- WZn<sub>2</sub>MgN<sub>4</sub> in I-42m: GW (G0W0 from r²SCAN) calculated direct gap E<sub>g</sub>,dir 3.654 eV
- AgCaAsO<sub>4</sub> in I-4: DFT (r2SCAN) calculated direct gap E<sub>g</sub>,dir 2.497 eV